Calculated properties

| Compound | Symmetry | Theory | Result |
|---|---|---|---|
| Sr₂Au₃InGe₄ | #115 | r²SCAN | ρλ product along the least favorable axis 38.6 ×10⁻¹⁶ Ω m² |
| K2ScTe3O12 | R-3m | r²SCAN | number of electrons in occupied 5p states per Te atom 1.2; centroid of the occupied Te 5p PDOS (EF = 0) -5.57 eV; number of electrons in occupied 2p states per O atom 5.0; centroid of the occupied O 2p PDOS (EF = 0) -2.25 eV |
| CuCrHfS₄ | #8 | r²SCAN | bulk-to-shear modulus ratio 2.07; vl 4.61 km s⁻¹; speed of sound (transverse waves) 2.50 km s⁻¹; average sound velocity 2.79 km s⁻¹; Debye temperature θD 308 K; minimum phonon thermal conductivity 0.74 W/m·K |
| Ca₂Cu₃Ga₂ | #12 | r²SCAN | nearest-neighbour bond length d(Cu–Ga) 2.44 Å; nearest-neighbour bond length d(Ca–Ga) 3.05 Å |
| La3Co3Cu | Cmcm | r²SCAN | smallest cobalt–cobalt separation d_min 2.34 Å; nearest-neighbour bond length d(Co–Cu) 2.54 Å; nearest-neighbour bond length d(La–Co) 2.95 Å |
| CuVO(SeO₃)₂ | #14 | HSE06 | magnitude of the largest Cu magnetic moment within atomic spheres 0.76 μB; magnitude of the largest V magnetic moment within atomic spheres 0.71 μB; magnitude of the largest O magnetic moment within atomic spheres 0.11 μB |
| Mo4AlGeC2 | P-6m2 | r²SCAN | number of electrons in occupied 4p states per Ge atom 2.7; centroid of the occupied Ge 4p PDOS (EF = 0) -4.11 eV; number of electrons in occupied 2p states per C atom 3.1; centroid of the occupied C 2p PDOS (EF = 0) -5.80 eV |
| LiEuBO₃ | #12 | r²SCAN | mean atomic volume 11 Å³/atom |